loss of one O atom from adsorbed WOI to the surface, forming WI* and O*, on Si-terminated WSi₂(112) in the tetragonal phase | harmonic transition-state theory on RPBE//rev-vdW-DF2 (remark: the surface itself rearranges; the saddle has no imaginary mode on a rigid slab; the barrier may be too low, as DFT didn't follow the whole path) | log10(k_rev/s⁻¹) at 300 °C, per site at unit coverages 2.8
splitting of adsorbed PH₂ into adsorbed PH and one hydrogen adatom on the silicon-terminated (10-11) plane of hexagonal MoSi₂ | harmonic transition-state theory on optB88-vdW//rev-vdW-DF2 (remark: the same calculation in rev-vdW-DF2 missed its lab check on barriers; the saddle is mainly another motion than the bond's breaking) | log10(k_rev/s⁻¹) at 300 °C, per site at unit coverages 7.2
the reaction BBB* → B2* + B* on Al/Ni-terminated NiAl(110) | harmonic transition-state theory on r²SCAN+rVV10//rev-vdW-DF2 (remark: the same calculation in rev-vdW-DF2 missed its lab check on barriers; the surface itself rearranges; the saddle has no imaginary mode on a rigid slab) | log10(k_rev/s⁻¹) at 300 °C, per site at unit coverages 3.3
the reaction SiCl2F2* → SiClF2* + Cl* on Si-terminated TaSi2(10-12) | harmonic transition-state theory on RPBE//rev-vdW-DF2 | log10(k_rev/s⁻¹) at 300 °C, per site at unit coverages -0.1 | log10 of the reactive sticking coefficient at 300 °C -14.0
the reaction SiCl2N(C(CH3)(NCH(CH3)2))(CH(CH3)2)* → SiClN(C(CH3)(NCH(CH3)2))(CH(CH3)2)* + Cl* on Ni/Si-terminated NiSi(111) | harmonic transition-state theory on RPBE//rev-vdW-DF2 (remark: the surface itself rearranges; the barrier may be too low, as DFT didn't follow the whole path) | log10(k_rev/s⁻¹) at 300 °C, per site at unit coverages 2.9
the reaction Al(CH3)3* + TiCl4* → Al(CH3)3Cl* + TiCl3* on Al-terminated Al3Ti(110) | harmonic transition-state theory on r²SCAN+rVV10//rev-vdW-DF2 (remark: the same calculation in rev-vdW-DF2 missed its lab check on barriers; may include the slab's own magnetism; further bonds break past the saddle) | log10(k_rev/s⁻¹) at 300 °C, per site at unit coverages 5.3
reaction CuCl* → Cu* + Cl* on Al-terminated θ-CuAl2(001) precovered with 2.7 Al per nm², 1.46 nm² surface supercell | harmonic transition-state theory on optB88-vdW//rev-vdW-DF2 (remark: the same calculation in rev-vdW-DF2 missed its lab check on clean surfaces' barriers; the saddle has no imaginary mode on a rigid slab) | log10(k_rev/s⁻¹) at 300 °C, per site at unit coverages 8.9 | log10 of the reactive sticking coefficient at 300 °C 0.0
reaction NH2* + NH* → NH3* + N* on Mo/N-terminated β-Mo2N(001) | harmonic transition-state theory on rev-vdW-DF2 (remark: this method missed its lab check on barriers; the program warned about an electronic state) | log10(k_rev/s⁻¹) at 300 °C, per site at unit coverages 5.6
the reaction Al(CH3)2* + MoF5* → Al(CH3)2F* + MoF4* on Mo(110) | harmonic transition-state theory on optB88-vdW//rev-vdW-DF2 (remark: the same calculation in rev-vdW-DF2 missed its lab check on barriers; a pose with a barely broken bond is lower; only an estimate, as no saddle converged) | log10(k_rev/s⁻¹) at 300 °C, per site at unit coverages 4.0
Al(CH₃)₃F(ads) → Al(CH₃)₂F(ads) + CH₃(ads) on mixed-terminated (Al/Ir) IrAl(110) | harmonic transition-state theory on RPBE//rev-vdW-DF2 (remark: no saddle was found on the path) | log10(k_rev/s⁻¹) at 300 °C, per site at unit coverages 6.1
elementary step *RuF5 + *BH2 → *RuF4 + *BH2F on the Ru(0001) surface | harmonic transition-state theory on r²SCAN+rVV10//rev-vdW-DF2 (remark: the same calculation in rev-vdW-DF2 missed its lab check on barriers; a bond is so stretched that an adsorbate may be little more than its pieces; further bonds break past the saddle) | log10(k_rev/s⁻¹) at 300 °C, per site at unit coverages -4.2
reaction Zn(C2H5)(hfac)* → Zn(hfac)* + C2H5* on Cu(111), hfac: hexafluoroacetylacetonate | harmonic transition-state theory on RPBE//rev-vdW-DF2 | log10(k_rev/s⁻¹) at 300 °C, per site at unit coverages 9.0 | log10 of the reactive sticking coefficient at 300 °C -9.9
bond scission of adsorbed HCHO that gives HCO* and H* on platinum (111) | harmonic transition-state theory on RPBE//rev-vdW-DF2 | log10(k_rev/s⁻¹) at 300 °C, per site at unit coverages 1.3 | log10 of the reactive sticking coefficient at 300 °C -6.6
reaction C2* → 2 C* on Si-terminated HfSi(210) (axes b < c < a) | harmonic transition-state theory on rev-vdW-DF2 (remark: this method missed its lab check on barriers; the surface itself rearranges; the saddle has no imaginary mode on a rigid slab; a lower minimum than the products' lies just after the saddle) | log10(k_rev/s⁻¹) at 300 °C, per site at unit coverages 9.9
conversion of adsorbed NH₂ and adsorbed oxygen into adsorbed NH and adsorbed OH on Al/Co-terminated CoAl(110) | harmonic transition-state theory on rev-vdW-DF2 (remark: this method missed its lab check on barriers) | log10(k_rev/s⁻¹) at 300 °C, per site at unit coverages 6.6
reaction Si2H6* → 2 SiH3* on Si-terminated C54-TiSi2(111) precovered with 4.4 CH3CH(CH3)O per nm², 1.36 nm² surface supercell | harmonic transition-state theory on r²SCAN+rVV10//rev-vdW-DF2 (remark: the same calculation in rev-vdW-DF2 missed its lab check on clean surfaces' barriers; the surface itself rearranges; an adsorbed state may be short-lived; the layer has a lower arrangement that the search missed; counts from the reactant's rearranged layer; the top may be too high, as its layer is in a higher form than the reactant's; the search may have missed a lower arrangement of the layer; only an estimate, as no saddle converged) | log10(k_rev/s⁻¹) at 300 °C, per site at unit coverages 8.7
elementary step Si₂H₆(ads) + F(ads) → SiH₃SiH₂(ads) + HF(ads) on CsCl-type RuSi(110) with Ru/Si termination | harmonic transition-state theory on rev-vdW-DF2 (remark: this method missed its lab check on barriers; a bond is so stretched that an adsorbate may be little more than its pieces) | log10(k_rev/s⁻¹) at 300 °C, per site at unit coverages 8.6
reaction CH₃O(a) → CH₃(a) + O(a) on Al-terminated γ-TiAl(110) | harmonic transition-state theory on RPBE//rev-vdW-DF2 (remark: may include the slab's own magnetism; the program warned about an electronic state; a lower minimum than the products' lies just after the saddle) | log10(k_rev/s⁻¹) at 300 °C, per site at unit coverages -7.9
elementary step N(CH₃)₂* + N₂H₄* → HN(CH₃)₂* + NH₂NH* on Hf/N-terminated HfN(100) | harmonic transition-state theory on r²SCAN+rVV10//rev-vdW-DF2 (remark: the same calculation in rev-vdW-DF2 missed its lab check on barriers; the program warned about an electronic state; a lower minimum than the products' lies just after the saddle) | log10(k_rev/s⁻¹) at 300 °C, per site at unit coverages 11.2
reaction SiH4* → SiH3* + H* on Ni-terminated δ-Ni2Si(100) (axes b < a < c) precovered with 1.9 (EtCp) per nm², 1.57 nm² surface supercell | harmonic transition-state theory on rev-vdW-DF2 (remark: this method missed its lab check on clean surfaces' barriers) | log10(k_rev/s⁻¹) at 300 °C, per site at unit coverages 13.1 | log10(reaction probability per collision from the gas) at 300 °C, site blocking by the layer ignored 0.0
elementary step AlHCl* → AlH* + Cl* at the Al/Rh-terminated (110) surface of RhAl | harmonic transition-state theory on RPBE//rev-vdW-DF2 | log10(k_rev/s⁻¹) at 300 °C, per site at unit coverages 12.0
reaction Co(acac)3* → Co(acac)2* + acac* on Co/Si-terminated CoSi(100), acac: acetylacetonate | harmonic transition-state theory on RPBE//rev-vdW-DF2 (remark: no saddle, and the path may rise further) | log10(k_rev/s⁻¹) at 300 °C, per site at unit coverages -1.0 | log10 of the reactive sticking coefficient at 300 °C -18.6
SiIOCH₃* → SiOCH₃* + I* on the Si-terminated NbSi₂(10-12) surface | harmonic transition-state theory on RPBE//rev-vdW-DF2 | log10(k_rev/s⁻¹) at 300 °C, per site at unit coverages 2.3
CCC* + C* formation from the star isomer of C4* on the (211) surface of iridium, star-C4: three bare carbon atoms around a fourth | harmonic transition-state theory on r²SCAN+rVV10//rev-vdW-DF2 (remark: the same calculation in rev-vdW-DF2 missed its lab check on barriers) | log10(k_rev/s⁻¹) at 300 °C, per site at unit coverages -2.1